HSE06 (partly with r²SCAN force constants) + T-matrix gives sodium incorporated on the carbon sublattice in β-silicon carbide (charge +2, 1 unpaired electron, Na relaxed off the site) (remark: not checked against measurements; the defect's scattering is probably a little low; a charged defect's resonance can depend on the cell's size; leaves out scattering by the defect's spin or reorientation; from a small supercell, whose images affect the defect strongly; rough, as an atom is too loosely held to be harmonic) a lowest phonon scattering resonance frequency (sharp or broad) from phase-shift analysis of 1.4 THz. HSE06 (partly with r²SCAN force constants) + T-matrix predicts that W on Ga's site in α-Ga2O3 in R-3c (charge +3) (remark: not checked against measurements; the defect's scattering is probably a little low; a charged defect's resonance can depend on the cell's size) has a lowest phonon scattering resonance frequency (sharp or broad) from phase-shift analysis of 2.7 THz.